Task: estimate the RPBE result for Sb migration along the Σ5 (310)[001] symmetric tilt grain boundary in fcc Rh (remark: the same calculation in r2SCAN missed its lab check).
Answer: E_m(Sb_Rh–V_Rh) along [001] 1.18 eV, E_m(Sb_Rh–V_Rh) along [1-30] 1.21 eV and antimony interstitial or interstitialcy migration barrier in the [1-30] direction 0.57 eV